compound	space group	method	calculated Eg (direct) [eV]	crystal density [g/cm^3]	formation energy with respect to competing phases [meV atom⁻¹]
triclinic CuGa2Si2As5	P1, triclinic	HSE06	1.05	4.89	20